Computed values

We ran r²SCAN+rVV10 on monoclinic AgInZrSe₃ [P2₁/m, no. 11] and found that its minimum silver–selenium bond distance d_min is 2.59 Å, its minimum zirconium–selenium bond distance d_min is 2.66 Å and its minimum indium–selenium bond distance d_min is 3.18 Å.

When Am4NiCu3 [Pm] is calculated with r2SCAN meta-GGA, the Am 6d PDOS at E_F (states/eV/Am atom) is 0.63, the Am 5f PDOS at E_F (states/eV/Am atom) is 0.51, the Ni 3d PDOS at E_F (states/eV/Ni atom) is 0.51 and the Cu 3d PDOS at E_F (states/eV/Cu atom) is 0.073.